silver magnesium iridium fluoride (AgMgIrF₆) (P3̄1c) was studied in DFT (r2SCAN), where its bulk modulus divided by modulus of rigidity equals 3.48, its longitudinal wave velocity equals 3.66 km s⁻¹, its transverse speed of sound equals 1.67 km s⁻¹, its average elastic wave velocity vm equals 1.88 km s⁻¹, its θ_Debye equals 232 K and its theoretical minimum κL equals 0.67 W m⁻¹ K⁻¹.